crystal	symmetry	case	method	remark	result
TiAgIn	-	(11-20) film, about 9 Å thick, with Hg for the outermost Ag	HSE12s	-	calculated bandgap energy 0.00 eV
Ti5Ta3C4	R3m, No. 160	V_C⁰ center (next to 2 Ta and 4 Ti), 24-atom cell, chemical potentials of the pure elements	DFT (PBEsol)	-	E_f 2.79 eV
MnRu3 (001) surface	Pmmn, No. 59	9.2 Å slab	TASK	-	density of states N(E) averaged over approximately EF ± 0.2 eV 0.970 states/eV per atom
Ca2PbBr6	P-31m	-	PBEsol+D3	-	calculated minimum vertical band gap 3.618 eV
Ta2Nb3VN6	P-6m2, No. 187	Pb_Nb center (site 2 of 2), on 1 of 12 sublattice sites	r2SCAN+SOC	-	ΔE_sub 7.26 eV
Mn3Cr8Si5	Pm-3m, No. 221	-	MACE-MPA-0 (machine-learned potential)	-	Voigt-Reuss-Hill Poisson ratio ν_VRH 0.318; aggregate compressional wave velocity VP 5.741 km s⁻¹; polycrystalline transverse sound velocity 2.968 km s⁻¹; θD from elastic constants 440.8 K
LuCo2Ge2 (100) surface	I4/mmm, No. 139	5.8 Å slab	r2SCAN+rVV10	-	surface energy σ 2.31 J/m^2
Ni4CuIn	F-43m, No. 216	H_i⁰ center, 24-atom cell, chemical potentials of the pure elements	vdW-DF3-opt1	not the ground state; doubtful	E_f 0.04 eV